Simulation summary

| formula | system | functional | remark | result |
|---|---|---|---|---|
| Sn impurity at the Σ5 (210)[001] symmetric tilt grain boundary in face-centered cubic Ir | Γ = 1/0.83 atoms/nm² | RPBE | the same calculation in r2SCAN missed its lab check | segregation energy at the preferred site with respect to the substitutional position in bulk Ir (negative = exothermic) -1.03 eV |
| Cu at the Ir(111)/TiN(111) coincidence interface with Ti-terminated TiN | substituting at the Ir site of greatest compression, areal density one solute per 1.02 nm², 16:13 cell matching, rotation angle 13.9°, TiN in-plane strains of 0.8% and 0.8% | r²SCAN | not checked against measurements; an idealized interface, with no sites tried inside the TiN | ΔE_seg (bulk Ir substitutional reference, negative = exothermic segregation) -0.28 eV |